First-principles data

With PBE0-D3(BJ)//ωB97X-D3(BJ), we obtain for the gas-phase ion-pair formation e⁻ + LiMe → Li⁺ + CH3⁻ + e⁻ (remark: not checked against measurements) a thermochemical threshold at 0 K of 7.48 eV.